Calculated properties

P21/c monoclinic phase of HfO2 with Ce dopants occupying 6.25% of cation sites, coherent with the (111) plane of the polar phase at +2% biaxial strain, in its own most stable orientation, one SQS supercell (Hf30Ce2O64) by r2SCAN+rVV10 → volume per cation site 33.67 Å³, mean in-plane stress (positive if tensile) -2.1 GPa
α-cristobalite SiO2(101) with 4.9 single silanols per nm², band of the torsion of OH bonded to Si (the 3rd highest in wavenumber of 3 such; one mode per cell) at the reacting site after the step O-H* + SiMe2(NMe2)2 → O-SiMe(NMe2)2* + CH4, 1.6 nm² cell by PBEsol (remark: not checked against measurements; the product may have lower forms; less sure, as it couples to atoms that were held) → infrared intensity (per cell, field normal to the surface) 7.2 km/mol
clean TiN (100) facet, WCl5 adsorbed on a full inhibitor layer of bis(dimethylamino)dimethylsilane (bound by SiMe2(NMe2)2 → SiC4H12N* + C2H6N*; 1.1 per nm²), less one molecule per cell,, 1.78 nm² surface unit cell by transition-state theory on r2SCAN+rVV10 (remark: not checked against measurements; its electronic state is in doubt; with estimated vibrations) → Arrhenius activation energy of molecular desorption (400 °C) 6.00 eV, log10 of the prefactor of molecular desorption in s⁻¹ (400 °C) 19.6, log10 of the rate constant of molecular desorption in s⁻¹ (250 °C) -38.3, log10 of the rate constant of molecular desorption in s⁻¹ (400 °C) -25.4, log10 of the rate constant of molecular desorption in s⁻¹ (550 °C) -17.2
one Sc atom replacing one Si atom 0.6 Å under the Si-terminated (111) face of TiSi2 in the C54 structure, lattice parameters a < b < c by RPBE on rescaled rev-vdW-DF2 geometries (remark: the same calculation in rev-vdW-DF2 missed its lab check on pure metals; the clean surface is partly reconstructed; metastable, as a structure with a displaced host atom lies over 1 eV lower) → substitution energy (Sc taken from solid Sc, Si returned to solid Si) 0.66 eV, segregation energy (from the like site 4.4 Å deep, negative if this site is favored) -0.35 eV
bare W(110) surface, ordered monolayer of the carboxylic acid C9H18O2 (R-COOH → RCOO* + ½ H2, R = octyl), molecules packed at 4.72 per nm², 1 to a cell by BEEF-vdW on rev-vdW-DF2 geometries (remark: not checked against measurements) → reaction energy per molecule (from the uncoated surface and the gas, negative if favourable) -2.42 eV, work function of the uncoated surface 5.07 eV
amorphous Ga2O3, O atom (bonded to 3 Ga at 1.86 to 1.89 Å) (the 2nd highest in coupling of 3 such), defect-free, quenched sample 1 by r2SCAN (remark: such values missed their lab check; a learned potential made the glass) → quadrupole coupling C_Q of ¹⁷O 5.97 MHz, field-gradient asymmetry η 0.37
Mo3Al (Pm-3n), chemical (antisite) disorder, degree of long-range order η = 0.75, 1 for perfect order, 0 for a random alloy by PBEsol → typical distance from Al to the nearest Al 2.75 Å, typical distance from Al to the nearest Mo 2.73 Å, typical distance from Mo to the nearest Mo 2.45 Å
Si(110) slab with H atoms on the remaining surface sites, band of the antisymmetric deformation of SiH3 bonded to Si (2 modes per cell) at the reacting site after the step SiH3Cl(g) → SiH3* + Cl* (at two bonded surface atoms (bare Si and bare Si)), 1.3 nm² supercell by r2SCAN+rVV10 (remark: the product may have lower forms) → harmonic wavenumber of the band's lowest mode 934 cm-1, harmonic wavenumber of the band's highest mode 942 cm-1
halite-type AlN with boron replacing 4.17% of the host cations, fully relaxed, single Al46B2N48 SQS by HSE06 on r2SCAN+rVV10 geometries (remark: the same calculation in r2SCAN+rVV10 missed its lab check) → energy relative to the wurtzite phase 341.9 meV per formula unit
gaseous MoCpMe(CO), name: carbonyl(cyclopentadienyl)(methyl)molybdenum by PBE0-D3(BJ)//ωB97X-D3(BJ) (remark: not checked against measurements) → anion vertical detachment energy 1.48 eV
amorphous InGaZnO4 (a-InGaZnO4), Ga atom (bonded to 4 O; 3.70 Å from the defect) at interstitial H (charge -1; as H on metal; nearest metals In at 1.9 Å, In at 1.9 Å, Ga at 2.8 Å, Ga at 2.8 Å and Zn at 3.2 Å) by LAK on r2SCAN geometries (remark: such values missed their lab check; a learned potential made the glass; usually not the lowest form at this charge; includes a lasting rearrangement of the glass) → quadrupole coupling C_Q of ⁷¹Ga 10.4 MHz
Mg–V pair (neutral atoms, isolated), energies in the center-of-mass system, collision at zero impact parameter, lowest state found by scalar-relativistic r2SCAN (remark: not checked against measurements; r2SCAN's free V atom has a configuration that isn't the lowest in CCSD(T)) → distance of closest approach (at 1 eV) 2.065 Å, distance of closest approach (at 3 eV) 1.801 Å, distance of closest approach (at 10 eV) 1.466 Å, distance of closest approach (at 30 eV) 1.181 Å, distance of closest approach (at 100 eV) 0.899 Å
S monomer on Co(0001) by RPBE → distance to the nearest Co atom (at its lowest site) 2.21 Å, height above the clean surface's outermost atom (at its lowest site) 1.66 Å, Bader charge (at its lowest site) -0.61 e, magnitude of its Hirshfeld spin moment (at its lowest site) 0.08 μB, energy in the hcp hollow less that in the fcc hollow -0.039 eV
F–Br pair (neutral atoms, isolated), energies in the center-of-mass system, collision at zero impact parameter, lowest state found by scalar-relativistic r2SCAN (remark: not checked against measurements) → distance of closest approach (at 1 eV) 1.392 Å, distance of closest approach (at 3 eV) 1.333 Å, distance of closest approach (at 10 eV) 1.210 Å, distance of closest approach (at 30 eV) 1.050 Å, distance of closest approach (at 100 eV) 0.846 Å, distance of closest approach (at 300 eV) 0.644 Å
sphalerite-type GaN with Zn and Ta occupying 33.3% and 16.7% of the cation sublattice, respectively, fully relaxed, single Ga24Zn16Ta8N48 SQS by HSE06 on r2SCAN+rVV10 geometries (remark: not checked against measurements) → energy relative to the wurtzite phase 42.4 meV per formula unit
gaseous La(SH)3 by PBE0-D3(BJ) → dipole moment 0.05 D, HOMO energy -7.35 eV, theoretical HOMO-LUMO gap 5.09 eV, zero-point energy 65.0 kJ/mol, standard entropy at 298 K 398 J/(mol K), harmonic wavenumber of the strongest infrared band 299 cm-1
Cu grown pseudomorphically on Al(111) by RPBE (remark: the same calculation in r2SCAN+rVV10 missed its lab check on wetting) → energy per atom to add monolayer 1 from the unstrained bulk metal (negative if it wets) 0.07 eV, energy per atom to add monolayer 2 from the unstrained bulk metal 0.12 eV, energy per atom to add monolayer 3 from the unstrained bulk metal 0.14 eV, change in surface energy from the first monolayer, against the bulk metal 0.15 J/m², binding energy per atom of the first monolayer against free atoms (positive if bound) 2.97 eV, energy per atom to bury the first monolayer under the substrate's top layer -0.23 eV
perovskite phase of BaTiO3, (111) film at 0% biaxial strain, space group Cm, pseudocubic axes a ≤ b ≤ c by PBEsol on r2SCAN+rVV10 geometries (remark: not checked against measurements; functionals give different space groups) → mean Born effective charge of Ba along a 2.78 e, mean Born effective charge of Ba along b 2.80 e, mean Born effective charge of Ba along c 2.80 e, mean Born effective charge of Ti along a 6.33 e, mean Born effective charge of Ti along b 6.14 e, mean Born effective charge of Ti along c 6.15 e
RhCl(PF3)2 + B → Rh(PF3)2 + BCl reaction with all species adsorbed on Rh(111) by harmonic transition-state theory on RPBE//rev-vdW-DF2 → log10 of the forward rate constant in s⁻¹ (200 °C, per site at unit coverages) 10.6, log10 of the forward rate constant in s⁻¹ (300 °C, per site at unit coverages) 11.0, log10 of the forward rate constant in s⁻¹ (400 °C, per site at unit coverages) 11.3, log10 of the backward rate constant in s⁻¹ (300 °C, per site at unit coverages) 2.4
amorphous multicomponent oxide with In, Ga and Zn cations in a mole ratio of 1:1:2, Ga atom (bonded to 5 O at 1.89 to 2.02 Å), defect-free, melt-quenched sample 4 by HSE06 on r2SCAN geometries (remark: such values missed their lab check; a learned potential made the glass) → quadrupole coupling C_Q of ⁷¹Ga -24.5 MHz
alpha-Al2O3 (R-3c), interstitial O, in its lowest form at each charge by r2SCAN (remark: not checked against measurements) → relaxation volume (charge +1, Fermi level at the valence band top) 10.1 Å³, relaxation volume (charge +1, Fermi level at the conduction band bottom) 18.0 Å³
PtAl2 (Fm-3m), Al on Pt's site paired with one Pt vacancy by PBEsol (remark: the same calculation in r2SCAN missed its lab check on diffusion in compounds; a lower path may exist) → migration barrier 2.17 eV, activation energy of diffusion, formation plus migration (stoichiometric crystal at 300 °C) 4.93 eV
H interstitial in a TiN(111)/monoclinic HfO2(001)/TiN(111) stack, host: monoclinic HfO2, distance from electrode surface plane: 8.2 Å at interface 1, defects per unit area: 6.3×10¹³ cm⁻² by LAK (remark: one site in one model) → number of Bader electrons that the electrode gains from the defect 0.03, Bader charge of the H atom -0.57 e
2H-MoS2 (P63/mmc), interstitial N, with the pure elements as reservoirs by rev-vdW-DF2 with HSE06 band edges (remark: a lower state may be missing; not checked against measurements) → formation energy with Fermi level in mid gap 2.29 eV, most stable charge with Fermi level in mid gap -1 e
wurtzite AlN (P63mc), interstitial Ta by DD-RSH-CAM → distance from the Ta atom to its nearest neighbour, N (charge +5) 1.95 Å, distance from the Ta atom to its nearest neighbour, N (charge +3) 2.07 Å, distance from the Ta atom to its nearest neighbour, N (charge +2) 2.19 Å, distance from the Ta atom to its nearest neighbour, N (charge +1) 2.20 Å, distance from the Ta atom to its nearest neighbour, N (charge 0) 2.27 Å, distance from the Ta atom to its nearest neighbour, N (charge -1) 2.00 Å
TiO2 in the rutile structure, 50% of the full epitaxial strain for an IrO2 substrate applied to a (111) film, C2/m symmetry, ideal rutile axes ordered a ≤ b by r2SCAN+rVV10 (remark: this method missed its lab check; its symmetry isn't settled; r2SCAN+rVV10 missed a lab check of how strain shifts anatase's soft mode; undoped rutile TiO2 comes out much too soft) → soft-mode frequency along a 70 cm-1, soft-mode frequency along b 70 cm-1, soft-mode frequency along c 70 cm-1, soft-mode share of the ionic permittivity along a 0.11, soft-mode share of the ionic permittivity along b 0.11, soft-mode share of the ionic permittivity along c 0.51
the gas-phase dissociative electron attachment e⁻ + SiHFI2 → SiFI2 + H⁻ by CCSD(T)//ωB97X-D3(BJ) (remark: not checked against measurements) → thermochemical threshold energy at 0 K 3.03 eV
the aqueous half-reaction [RuOF3(OH)(H2O)] + 2 e⁻ ⇌ [RuF3(OH)3]²⁻ by LC-ωPBE-D3(BJ)/SMD//B3LYP-D4 with no outer waters and a literature proton hydration energy (remark: the same calculation in ωB97M-V/SMD missed its lab check; the method's mean absolute error on like measurements is 0.44 V) → standard reduction potential vs SHE 1.48 V
hydroxylated m-ZrO2(-111) with 4.5 bridging OH/nm², reaction C4H10O3P* + H2O → BuPO3H2 + OH* at a full inhibitor layer of butylphosphonic acid (bound by BuPO3H2 + OH* → PC4H10O3* + H2O; 4.5 per nm²), supercell area 1.33 nm², p_gas = 10 Pa by transition-state theory on ωB97M-V//r2SCAN+rVV10 (remark: r2SCAN+rVV10 missed its lab check on layers' densities and losses; a higher saddle may lie on the way; other bonds change too; the reference surface relaxed to a lower form) → log10 of the net rate per site in s⁻¹, ignoring competing reactions (150 °C) -14.8, log10 of the net rate per site in s⁻¹, ignoring competing reactions (250 °C) -10.1, log10 of the net rate per site in s⁻¹, ignoring competing reactions (350 °C) -6.9, log10 of the net rate per site in s⁻¹, ignoring competing reactions (450 °C) -4.6
the gas-phase reaction Ge(NiPr2)4 → Ge(NHiPr)(NiPr2)3 + propene by transition-state theory on ωB97M-V//PBE0-D3(BJ) (remark: not checked against measurements) → log10 of the high-pressure rate constant in s⁻¹ (200 °C) -16.6, log10 of the high-pressure rate constant in s⁻¹ (300 °C) -11.4, log10 of the high-pressure rate constant in s⁻¹ (400 °C) -7.8
K–Tc pair (neutral atoms, isolated), state: lowest found, energy reference: free atoms by scalar-relativistic MP2 (remark: not checked against measurements) → interaction energy (0.3 Å apart) 5767.7 eV, interaction energy (0.35 Å apart) 3991.3 eV, interaction energy (0.4 Å apart) 2763.1 eV, interaction energy (0.45 Å apart) 1978.9 eV, interaction energy (0.5 Å apart) 1459.7 eV, interaction energy (0.6 Å apart) 843.4 eV
Al5W (P6322), Vac_Al, Al site, Wyckoff position 6g by PBEsol + dilute-defect thermodynamics (remark: not checked against measurements) → effective formation energy at low temperature (stoichiometric crystal) 1.54 eV